Simulation summary

formula & space group & method & remark & E_f [eV/atom] \\
\hline
BaMgCu5P2 & P4/mmm, no. 123 & optPBE-vdW & doubtful: it includes the strain energy of another functional's geometry & -0.4 \\
Ru2CuAl & P4/mmm & rSCAN & doubtful: it includes the strain energy of another functional's geometry & -0.1 \\
La2Ni3MnSn4 & P-4m2, no. 115 & DFT-PBEsol & not the ground state & -0.5 \\
CrRh4NiGa2 & P4/mmm & DFT-r2SCAN & doubtful & -0.4 \\
Co6Ga5Al & Cmmm, no. 65 & DFT-r2SCAN & - & -0.2 \\
CuScSe2 & P3m1, no. 156 & DFT-HSE06 & - & -1.3 \\
Mg4Au3Ge & R-3m, no. 166 & DFT-PBEsol & - & -0.5 \\
SrBiFeTiO6 & R3, no. 146 & DFT-PBEsol & not the ground state & -2.2 \\
Al8PAs5Sb2 & R3m, no. 160 & PET-OMat-S (machine-learned potential) & - & -0.4 \\
Sb4S3 & R-3m, no. 166 & DFT (LDA) & doubtful: it relaxed to a cell whose proportions differ from the given one's by over 8% & -0.3 \\
KRuO3 & R-3, no. 148 & r2SCAN+rVV10 & doubtful: it includes the strain energy of another functional's geometry & -1.4 \\
Mg3Zn5S8 & R3m, no. 160 & DFT-r2SCAN & - & -1.2 \\